Calculated properties

formula; space group; system; functional; remark; overall reaction energy per atom removed [eV]
CrF3(01-12) at its fivefold site; -; reaction Cr* + 3 F* + 2 Sn(acac)2(g) → Cr vacancy + CrF(acac)2(g) + 2 SnF(acac)(g) at a top Cr atom (originally bonded to 5 F), 1.27 nm² cell; RPBE//r2SCAN+rVV10; "r2SCAN+rVV10 missed its lab check on which materials etch; includes a rearrangement of the surface"; 1.28
GaF3(01-12) at its fivefold site; -; reaction Ga* + 3 F* + 3 C2H6(g) → Ga vacancy + Ga(C2H5)3(g) + 3 HF(g) at a top Ga atom (originally bonded to 5 F), 2.01 nm² cell; rev-vdW-DF2//r2SCAN+rVV10; r2SCAN+rVV10 missed its lab check on which materials etch; 6.72
MnCl2 in its bulk form; R-3m; etch reaction MnCl2(s) + 2 THF(g) → MnCl2(THF)2(g); HSE06-D3(BJ)//r2SCAN+rVV10; only r2SCAN+rVV10 has a lab check's verdict; 0.58
LaF3 in its bulk form; P-3c1; etch reaction LaF3(s) + 3 NH3(g) → La(NH2)3(g) + 3 HF(g); HSE06-D3(BJ)//r2SCAN+rVV10; only r2SCAN+rVV10 has a lab check's verdict; 8.93
alpha-AlF3 (01-12), 5-fold coordinated site; -; reaction Al* + 3 F* + 2 CH3COOH(g) → Al vacancy + AlF(CH3COO)2(g) + 2 HF(g) at a top Al atom (originally bonded to 5 F), surface unit cell of 1.92 nm²; HSE06-D3(BJ)//r2SCAN+rVV10; r2SCAN+rVV10 missed its lab check on which materials etch; 4.79
β-ZrF4(100) carrying one extra ZrF4 formula unit; -; reaction Zr* + 4 F* + HCOOH(g) → ZrF3(HCOO)(g) + HF(g) at the added Zr atom (originally bonded to 6 F), surface unit cell of 1.54 nm²; rev-vdW-DF2//r2SCAN+rVV10; r2SCAN+rVV10 missed its lab check on which materials etch; 1.62
(110) facet of ZnF2; -; reaction Zn* + 2 F* + CH3COOH(g) → Zn vacancy + ZnF(CH3COO)(g) + HF(g) at a top Zn atom (originally bonded to 5 F), surface unit cell of 1.65 nm²; HSE06-D3(BJ)//r2SCAN+rVV10; r2SCAN+rVV10 missed its lab check on which materials etch; 3.37
fluorinated rutile SnO2(110), with 9.3 F per nm²; -; reaction Sn* + 4 F* + 3 HNMe2(g) → Sn vacancy + SnF(NMe2)3(g) + 3 HF(g) at a top Sn atom (originally bonded to 5 O and 1 F), 1.29 nm² cell; ωB97M-V//r2SCAN+rVV10; "r2SCAN+rVV10 missed its lab check on which materials etch; sensitive to the slab's thickness"; 7.37
(110) facet of NiF2; -; reaction Ni* + 2 F* + 2 SiI4(g) → Ni vacancy + NiI2(g) + 2 SiFI3(g) at a top Ni atom (originally bonded to 5 F), surface unit cell of 1.20 nm²; rev-vdW-DF2//r2SCAN+rVV10; "r2SCAN+rVV10 missed its lab check on which materials etch; its electronic state is in doubt"; 1.40
amorphous HfOF2; -; reaction Hf* + 4 F* + 3 Zn(C2H5)2(g) → Hf vacancy + HfF(C2H5)3(g) + 3 ZnF(C2H5)(g) at a top Hf atom (originally bonded to 6 F), 1.39 nm² cell; rev-vdW-DF2//r2SCAN+rVV10; "r2SCAN+rVV10 missed its lab check on which materials etch; one site of one small amorphous model"; 5.74
TiO2 in its bulk form; I41/amd; etch reaction TiO2(s) + 4 CH3COOH(g) → Ti(CH3COO)4(g) + 2 H2O(g); RPBE//r2SCAN+rVV10; "only r2SCAN+rVV10 has a lab check's verdict; the last uptake includes an O atom's return to its site"; 0.43
HfF4(100) + 1 HfF4 unit; -; reaction Hf* + 4 F* + 2 Ga(NMe2)3(g) → HfF2(NMe2)2(g) + 2 GaF(NMe2)2(g) at the added Hf atom (originally bonded to 6 F), surface unit cell of 1.52 nm²; HSE06-D3(BJ)//r2SCAN+rVV10; r2SCAN+rVV10 missed its lab check on which materials etch; 2.46